DFT results

WMn3Al4Si4 (space group P4/nmm) by PBEsol, Reuss's bound at 300 K -> PBEsol-calculated K_Reuss at 300 K 173.8 GPa
Fe-Be-Al compound Fe9BeAl17 (space group I4mm) by PBEsol, Reuss's bound at 300 K -> PBEsol-calculated K_Reuss at 300 K 147.9 GPa